First-principles data

compound & system & functional & remark & result \\
\hline
wurtzite ZnO with silicon substituted on 4.17% of cation sites and a compensating cation-vacancy concentration of 4.17% of cation sites & zero stress, one Zn$_{44}$Si$_2$O$_{48}$ special quasirandom structure (SQS), single-domain & DFT-HSE06 & not checked against measurements & piezoelectric coefficient e$_{33}$ 1.06 C/m²; piezoelectric coefficient e$_{31}$ -0.54 C/m²; piezoelectric coefficient e$_{15}$ -0.40 C/m²; e$_{31}$,eff of a substrate-clamped thin film -1.02 C/m² \\
polar Pca2₁ orthorhombic Hf$_{0.5}$Zr$_{0.5}$O$_2$ & one Hf$_{16}$Zr$_{16}$O$_{64}$ quasi-random supercell as a single-domain (001) film, equibiaxial strain of +3%, Voigt axes set with 1 on the long axis and 3 on the polarization vector counted from the fluorite structure & DFT (LDA) & not checked against measurements & piezoelectric coefficient e$_{33}$ -2.49 C/m²; piezoelectric coefficient e$_{31}$ -3.00 C/m²; piezoelectric coefficient e$_{32}$ -2.03 C/m²; piezoelectric coefficient e$_{15}$ -0.62 C/m²; piezoelectric coefficient e$_{24}$ 0.48 C/m² \\
wurtzite AlN with In on 50% of the cation sites & stress-free, one quasi-random Al24In24N48 cell, single domain & DFT-HSE06 & not checked against measurements & piezoelectric coefficient e$_{33}$ 1.28 C/m²; piezoelectric coefficient e$_{31}$ -0.57 C/m²; piezoelectric coefficient e$_{15}$ -0.38 C/m²; e$_{31}$,eff of a substrate-clamped thin film -0.99 C/m² \\
polar orthorhombic (Pca21) Hf0.5Zr0.5O2 with uncompensated vacancies on 1.56% of the O sites & stress-free, one quasi-random Hf16Zr16O63 cell, single domain, axis 1 the long one and 3 along the polarization as counted from fluorite & DFT-PBEsol & not checked against measurements & piezoelectric coefficient e$_{33}$ -1.61 C/m²; piezoelectric coefficient e$_{31}$ -1.44 C/m²; piezoelectric coefficient e$_{32}$ -1.56 C/m²; piezoelectric coefficient e$_{15}$ -0.22 C/m²; piezoelectric coefficient e$_{24}$ 0.72 C/m² \\
HfO$_2$ (polar orthorhombic, No. 29) doped with Y and Ta on 6.25% and 6.25% of the cation sites respectively & one Hf$_{28}$Y$_2$Ta$_2$O$_{64}$ quasi-random supercell as a single-domain (001) film, equibiaxial strain of -2%, Voigt axes set with 1 on the long axis and 3 on the polarization vector counted from the fluorite structure & DFT-PBEsol & not checked against measurements & piezoelectric coefficient e$_{33}$ -0.77 C/m²; piezoelectric coefficient e$_{31}$ -0.89 C/m²; piezoelectric coefficient e$_{32}$ -1.41 C/m²; piezoelectric coefficient e$_{15}$ -0.01 C/m²; piezoelectric coefficient e$_{24}$ 0.86 C/m² \\
polar orthorhombic (space group No. 29) ZrO$_2$ with Y on 6.25% of cation sites, compensating V_O on 1.56% and uncompensated V_O on 1.56% of O sites & unstressed, one Zr$_{30}$Y$_2$O$_{62}$ special quasi-random structure, single-domain, long axis labelled 1, positive 3 along the polarization relative to the fluorite parent phase & DFT (LDA) & not checked against measurements & piezoelectric coefficient e$_{33}$ -1.71 C/m²; piezoelectric coefficient e$_{31}$ -0.19 C/m²; piezoelectric coefficient e$_{32}$ -1.37 C/m²; piezoelectric coefficient e$_{15}$ 0.02 C/m²; piezoelectric coefficient e$_{24}$ 0.85 C/m² \\
polar orthorhombic (Pca21) Hf0.5Zr0.5O2 with Y on 6.25% of the cation sites and F on 3.12% of the anion sites & stress-free, one quasi-random Hf15Zr15Y2O62F2 cell, single domain, axis 1 the long one and 3 along the polarization as counted from fluorite & DFT-r2SCAN & not checked against measurements & piezoelectric coefficient e$_{33}$ -1.30 C/m²; piezoelectric coefficient e$_{31}$ -1.76 C/m²; piezoelectric coefficient e$_{32}$ -1.59 C/m²; piezoelectric coefficient e$_{15}$ -0.29 C/m²; piezoelectric coefficient e$_{24}$ 0.66 C/m² \\
wurtzite GaN with Mg on 2.08% of the cation sites and O on 2.08% of the anion sites & zero stress, one Ga$_{47}$MgN$_{47}$O special quasirandom structure (SQS), single-domain & DFT-HSE06 & not checked against measurements & piezoelectric coefficient e$_{33}$ 0.79 C/m²; piezoelectric coefficient e$_{31}$ -0.43 C/m²; piezoelectric coefficient e$_{15}$ -0.30 C/m²; e$_{31}$,eff of a substrate-clamped thin film -0.62 C/m² \\
vacancy-compensated Sc-doped Pca2₁ ZrO$_2$, Sc on 6.25% of cation sites and vacancies on 1.56% of O sites & one Zr$_{30}$Sc$_2$O$_{63}$ quasi-random supercell as a single-domain (001) film, equibiaxial strain of -3%, Voigt axes set with 1 on the long axis and 3 on the polarization vector counted from the fluorite structure & DFT-PBEsol & not checked against measurements; functionals disagree widely & piezoelectric coefficient e$_{33}$ -0.30 C/m² \\
polar o-ZrO$_2$ with 12.5% of the cations replaced by Ce & one Zr$_{28}$Ce$_4$O$_{64}$ quasi-random supercell as a single-domain (111) film, equibiaxial strain of -2%, Voigt axes set with 1 on the long axis and 3 on the polarization vector counted from the fluorite structure & DFT (LDA) & not checked against measurements & piezoelectric coefficient e$_{33}$ -2.88 C/m²; piezoelectric coefficient e$_{31}$ -0.10 C/m²; piezoelectric coefficient e$_{32}$ -1.85 C/m²; piezoelectric coefficient e$_{15}$ 0.12 C/m²; piezoelectric coefficient e$_{24}$ 1.08 C/m² \\
vacancy-compensated Gd-doped Pca2₁ ZrO$_2$, Gd on 12.5% of cation sites and vacancies on 3.12% of O sites & unstressed, one Zr$_{28}$Gd$_4$O$_{62}$ special quasi-random structure, single-domain, long axis labelled 1, positive 3 along the polarization relative to the fluorite parent phase & DFT-PBEsol & not checked against measurements; a more distorted form of the stress-free polar phase is lower & piezoelectric coefficient e$_{33}$ -1.04 C/m²; piezoelectric coefficient e$_{31}$ -0.16 C/m²; piezoelectric coefficient e$_{32}$ -1.07 C/m²; piezoelectric coefficient e$_{15}$ 0.03 C/m²; piezoelectric coefficient e$_{24}$ 0.86 C/m² \\
vacancy-compensated Sc-doped Pca2₁ ZrO$_2$, Sc on 12.5% of cation sites and vacancies on 3.12% of O sites & unstressed, one Zr$_{28}$Sc$_4$O$_{62}$ special quasi-random structure, single-domain, long axis labelled 1, positive 3 along the polarization relative to the fluorite parent phase & DFT-PBEsol & not checked against measurements; functionals disagree widely & piezoelectric coefficient e$_{33}$ -0.19 C/m² \\
polar orthorhombic (Pca21) Hf0.5Zr0.5O2 with Sc on 6.25% of the cation sites and W on 3.12% of the cation sites & stress-free, one quasi-random Zr15Hf14Sc2WO64 cell, single domain, axis 1 the long one and 3 along the polarization as counted from fluorite & DFT (LDA) & not checked against measurements & piezoelectric coefficient e$_{33}$ -1.64 C/m²; piezoelectric coefficient e$_{31}$ -1.45 C/m²; piezoelectric coefficient e$_{32}$ -1.56 C/m²; piezoelectric coefficient e$_{15}$ -0.22 C/m²; piezoelectric coefficient e$_{24}$ 0.73 C/m² \\
vacancy-compensated Y-doped Pca2₁ HfO$_2$, Y on 6.25% of cation sites and vacancies on 1.56% of O sites & one Hf$_{30}$Y$_2$O$_{63}$ quasi-random supercell as a single-domain (001) film, equibiaxial strain of +3%, Voigt axes set with 1 on the long axis and 3 on the polarization vector counted from the fluorite structure & DFT (LDA) & not checked against measurements & piezoelectric coefficient e$_{33}$ -2.27 C/m²; piezoelectric coefficient e$_{31}$ -2.96 C/m²; piezoelectric coefficient e$_{32}$ -1.86 C/m²; piezoelectric coefficient e$_{15}$ -0.61 C/m²; piezoelectric coefficient e$_{24}$ 0.38 C/m² \\
polar o-Hf$_{0.5}$Zr$_{0.5}$O$_2$ with 6.25% of the cations replaced by Ge & one Hf$_{15}$Zr$_{15}$Ge$_2$O$_{64}$ quasi-random supercell as a single-domain (111) film, equibiaxial strain of -1%, Voigt axes set with 1 on the long axis and 3 on the polarization vector counted from the fluorite structure & r²SCAN+rVV10 & not checked against measurements & piezoelectric coefficient e$_{33}$ -2.02 C/m²; piezoelectric coefficient e$_{31}$ -2.32 C/m²; piezoelectric coefficient e$_{32}$ -2.02 C/m²; piezoelectric coefficient e$_{15}$ -0.41 C/m²; piezoelectric coefficient e$_{24}$ 0.88 C/m² \\
polar orthorhombic (Pca2_1) ZrO$_2$, La on 6.25% of cation sites, Ga on 6.25% of cation sites, compensating O vacancies on 3.12% of O sites & unstressed, one Zr$_{28}$La$_2$Ga$_2$O$_{62}$ special quasi-random structure, single-domain, long axis labelled 1, positive 3 along the polarization relative to the fluorite parent phase & DFT-HSE06 & not checked against measurements; the polar phase is strongly distorted & piezoelectric coefficient e$_{33}$ -0.86 C/m²; piezoelectric coefficient e$_{31}$ -0.42 C/m²; piezoelectric coefficient e$_{32}$ -1.71 C/m²; piezoelectric coefficient e$_{15}$ -0.11 C/m²; piezoelectric coefficient e$_{24}$ 0.82 C/m² \\